Simulation summary

According to HSE06, ScZrP2 [R-3m, No. 166] (remark: doubtful: it includes the strain energy of another functional's geometry) has a heat of formation of -1.64 eV per atom.